Computed values

At the GGA-PBEsol level, the neutral N interstitial (N_i) in lanthanum rhodium germanide LaRh6Ge4 (No. 187) (33-atom cell, from the pure elements) shows an energy of formation of 2.03 eV.
According to DFT-LDA, Ni substituting for Al in MgAl2O4 (Cmcm) (1 in 20) (remark: doubtful: it includes the strain energy of another functional's geometry) has a substitution energy E_sub of 6.14 eV.
According to PET-OMAD-S (machine-learned potential), Ba2Sr2Pd2Au intermetallic (No. 160) has a compression modulus of 32 GPa.
At the MACE-MPA-0 (machine-learned potential) level, a neutral missing Ni atom (v_Ni) in yttrium platinum nickel carbide Y2PtNiC (No. 123) (30-atom cell, from the pure elements) shows an energy of formation of 3.05 eV.